Within r2SCANh, Bi₁₄WO₂₄ [P1] is found to have a ΔH_f of -1.4 eV/atom.